Formula	Space group	Functional	Formation enthalpy [eV/atom]	lab value
Pd$_{3}$Cd$_{2}$In$_{2}$	R-3m, rhombohedral	r²SCAN	-0.5	-
UFeAs	C2/m, monoclinic	r²SCAN	-0.6	-
Co$_{2}$RuGa$_{3}$	P4/mmm, tetragonal	r²SCAN	-0.2	-
Sc$_{2}$PtAg	Fm-3m, cubic	r²SCAN	-0.8	-
GaNpCl4	R-3m	r²SCAN+rVV10	-1.9	-
Sr$_{2}$AgAu$_{4}$Ga$_{3}$	P-4m2, tetragonal	r²SCAN	-0.6	-
AcMgSnH	P4/nmm, tetragonal	r²SCAN	-0.7	-
Li$_{2}$NpSn$_{3}$Se$_{6}$	C2/m, monoclinic	r²SCAN+rVV10	-1.0	-
K$_{5}$PuO$_{5}$	C2/c, monoclinic	r²SCAN+U	-2.1	-
Na$_{2}$CaIrCl$_{8}$	P2/m, monoclinic	r²SCAN+rVV10	-1.6	-
La2Ni4AuSn3	P-4m2	r²SCAN	-0.5	-
Sr$_{2}$Pb$_{2}$EuCu$_{3}$O$_{8}$	P4/mmm, tetragonal	r²SCAN+U	-1.9	-
C11H21AlO6	P-1	r²SCAN+rVV10	-0.5	-
Zr$_{2}$Ti$_{2}$GaC$_{3}$	P6$_{3}$/mmc, hexagonal	r²SCAN	-0.9	-
TiVAl$_{2}$	I4/mmm, tetragonal	r²SCAN	-0.4	-
LaMnRuSi$_{2}$	I-4m2, tetragonal	r²SCAN	-0.8	-
KAg$_{2}$SbS$_{3}$	P-1, triclinic	r²SCAN	-0.6	-
NaTl$_{2}$HgCl$_{5}$	Cmc2$_{1}$, orthorhombic	r²SCAN+rVV10	-1.3	-
Ca$_{3}$MgAl$_{3}$Ge$_{2}$	P-62m, hexagonal	r²SCAN	-0.4	-
CaLa2O4	Fd-3m	r²SCAN	-3.4	-
BaRh6Ge4	P-6m2	r²SCAN	-0.6	-
C$_{16}$H$_{20}$Cl$_{2}$FeMnN$_{6}$O$_{2}$	P-1, triclinic	r²SCAN+rVV10	-0.2	-
Tl4Br3F2	C2/m	r²SCAN+rVV10	-1.3	-
CrOF	P2$_{1}$/m, monoclinic	r²SCAN+U	-2.6	-
La$_{2}$Rh$_{3}$ZnGe$_{4}$	P-4m2, tetragonal	r²SCAN	-0.8	-
Rh$_{2}$PdIn$_{4}$	I4/mmm, tetragonal	r²SCAN	-0.5	-
Y$_{6}$Co$_{2}$Pd	Immm, orthorhombic	r²SCAN	-0.2	-
Ca$_{2}$RhZn$_{6}$	P-3m1, trigonal	r²SCAN	-0.3	-
LiPuCl$_{5}$	C2/c, monoclinic	r²SCAN+rVV10	-2.1	-
HgIn$_{2}$SnI$_{4}$	C2/m, monoclinic	r²SCAN+rVV10	-0.4	-
Sc$_{3}$Co$_{8}$Al	R3m, rhombohedral	r²SCAN	-0.3	-
H2SO4	P21/c	r²SCAN+rVV10	-1.2	H2SO4 (phase not stated): formation enthalpy = -193.1 kcal/mol (from rhombic sulfur and gaseous elements)